DFT (r2SCAN) gives monoclinic Mo₅Si₂ (space group Pm) a ΔH_f of -0.3 eV per atom.